formula; symmetry; method; result
ScCoIr; No. 74; r²SCAN + SOC; "orbital moment per Sc atom (M ∥ c) -0.030 μB; orbital moment per Ir atom (M ∥ c) 0.044 μB; m_L(Sc) with spins along the a direction -0.014 μB; m_L(Co) with spins along the a direction 0.113 μB; m_L(Ir) with spins along the a direction 0.052 μB"
La3MnGa3Ge2; No. 189; r²SCAN + SOC; "orbital moment per Mn atom (M ∥ c) -0.009 μB; m_L(Mn) with spins along the a direction 0.004 μB"